First-principles data

Task: estimate the r2SCAN meta-GGA result for an extra Tl atom in porous OSG (SiCOH) with CH3:Si = 2:3 (charge +2, mean over cells' lowest sites) (remark: this method missed its lab check; the glass is a bond-switching model).
Answer: first-neighbour distance of the Tl atom 2.73 angstrom